Calculated properties

| Formula | Space group | Case | Functional | Remark | Result |
|---|---|---|---|---|---|
| InGaZnO₄ | P2/m | Ir_Ga center, ordered cations, spin moment of 1 μB in the +1 charge state and 2 μB in the 0 charge state | DD-r2SCAN | a lower electronic state was found; from an extrapolated curve; such barriers missed their lab check, and real ones can be far lower | classical barrier for electron capture at charge state +1 (configuration-coordinate diagram) 0.01 eV |
| amorphous SiO2 of ordinary density, built by bond switching | - | reaction Si-O + NH3 → Si-NH2 + H-O of one molecule with one Si-O bond, at one 1.61 Å bond picked as typical, with the attacked Si bonded to 4 O, and the leaving O to 2 Si at an angle of 132° to the bond | r2SCAN on r2SCAN+rVV10 geometries | the same calculation in r2SCAN+rVV10 missed its lab check on reaction energies; the glass is a bond-switching model; the attacked bond doesn't fully break | Δ_rE relative to the infinitely separated molecule and glass, negative if exoergic 1.59 eV |